compound & space group & functional & remark & hole mass (harmonic mean over directions) [m_e] \\
\hline
Ba2O6ScTa & P4/mmm & DFT-PBEsol & doubtful & 1.632 \\